Calculated properties

We ran r²SCAN on HSE06 geometries on a Rh substitutional on Zr in monoclinic zirconium(IV) oxide (P2$_{1}$/c, #14) (defect charge +2, electron spin 3/2, point symmetry ~C1) (remark: a lower, rearranged state exists) and found that its total net spin on oxygen atoms is 1.92 electrons, its total net spin on rhodium atoms is 1.11 electrons and its total net spin on zirconium atoms is -0.03 electrons.